First-principles data

Task: estimate the LC-ωPBE-D3(BJ)/SMD//B3LYP-D4 result for Si–O hydrolysis (cluster: Si(OSiH3)F2-OSiH3, model for: SiO2, reagent and solvent: water) (associative pathway in pure water, 3 extra explicit H2O) (remark: this method missed its lab check; in ωB97M-V/SMD it lies below a neighboring minimum, so is no barrier from that side).
Answer: ΔG of TS2 vs. separated reactants (H transfer, 25 °C) 27.5 kJ mol⁻¹

Q: What does ωB97M-V/SMD//B3LYP-D4 give for the aqueous cleavage of the Ge-O bond of Ge(OH)2F-OGe(OH)3 (a cluster model of GeO2) by HF (3 further explicit waters, etchant at 1 mol/L, associative path) (remark: this method missed its lab check; in ωB97M-V/SMD it lies below a neighboring minimum, so is no barrier from that side)?
A: The ΔG of TS2 vs. separated reactants (H transfer, 25 °C) is -2.2 kJ mol⁻¹, the G(TS4) − G(separated reactants) for H transfer at 25 °C is 6.9 kJ mol⁻¹ and the Gibbs free energy of TS5 (H transfer) relative to the separated reactants at 25 °C is 13.5 kJ mol⁻¹.

Task: estimate the r²SCAN-D4/SMD//B3LYP-D4 result for the aqueous Ga–P oxidation reaction between Br2 and the GaCl2(H2O)–PH2 molecular cluster model of GaP (reactants plus 3 explicit H2O, etchant conc. 1 M, multistep oxidative route) (remark: this method missed its lab check; in ωB97M-V/SMD it lies below a neighboring minimum, so is no barrier from that side; includes the metal's uptake of water; the metal may hold too few waters).
Answer: ΔG‡(TS2) with respect to the separated reactants for Ga–P bond scission at 25 °C -147.6 kJ mol⁻¹

Task: estimate the LC-ωPBE-D3(BJ)/SMD//B3LYP-D4 result for H3PO4-mediated Si–O bond scission in the SiO2 model cluster Si(OH)F2-OSiH3 in water (3 extra explicit H2O, [etchant] = 1 M, associative pathway) (remark: this method missed its lab check; in ωB97M-V/SMD it lies below a neighboring minimum, so is no barrier from that side).
Answer: ΔG of TS2 vs. separated reactants (H transfer, 25 °C) 43.4 kJ mol⁻¹

Q: What does ωB97M-V/SMD//B3LYP-D4 give for the aqueous cleavage of the Si-F bond of Si(OH)3-F by water (helped by F⁻) (3 extra explicit H2O, [etchant] = 1 M, associative pathway) (remark: this method missed its lab check; the vibrations don't confirm a saddle)?
A: The ΔG of TS2 vs. separated reactants (H transfer, 25 °C) is 32.5 kJ mol⁻¹.

Q: What does r²SCAN-D4/SMD//B3LYP-D4 give for the aqueous cleavage of the Si-O bond of Si(OH)2-O in the ring Si(OH)2O(Si(OH)2O)3 (a cluster model of SiO2) by water (associative pathway in pure water, 3 extra explicit H2O) (remark: this method missed its lab check; in ωB97M-V/SMD it lies below a neighboring minimum, so is no barrier from that side)?
A: The ΔG of TS2 vs. separated reactants (H transfer, 25 °C) is 55.3 kJ mol⁻¹ and the Gibbs free energy of the fourth transition state (Si-O bond cleavage) relative to the separated reactants at 25 °C is 55.3 kJ mol⁻¹.

Task: estimate the ωB97M-V/C-PCM//B3LYP-D4 result for Si–Si backbond rupture by HF2⁻ in an aqueous medium at a Si(100) site modeled as SiH(OH)-Si on an edge of a Si10 cage with H termination (3 extra explicit H2O, [etchant] = 1 M, associative pathway) (remark: this method missed its lab check; the vibrations don't confirm a saddle).
Answer: ΔG(separated reactants → TS2) for Si–Si bond cleavage at 25 °C 49.8 kJ mol⁻¹

Task: estimate the DLPNO-CCSD(T)/CBS//B3LYP-D4 plus ωB97M-V/SMD solvation result for the aqueous cleavage of the Si-Si bond of Si(BH3⁻)(SiH3)(OH)-SiH3 (a cluster model of silicon with boron) by HF (3 further explicit waters, etchant at 1 mol/L, direct path with no adduct) (remark: this method missed its lab check; in ωB97M-V/SMD it lies below a neighboring minimum, so is no barrier from that side).
Answer: ΔG(separated reactants → TS2) at 25 °C with 2 H transfers in TS2 70.8 kJ mol⁻¹